Simulation summary

Boltzmann equation in r²SCAN gives CsVF3 [P63/mmc] (temperature: 300) a ratio of κL in the most conductive direction to that in the least conductive at 300 K (Boltzmann transport, r²SCAN) of 6.96, a mean relative spectral width of the phonon modes at 300 K from Boltzmann transport theory at the r²SCAN level of 5.60 % and an off-diagonal share of the lattice thermal conductivity at 300 K from r2SCAN Boltzmann transport of 9.00 %.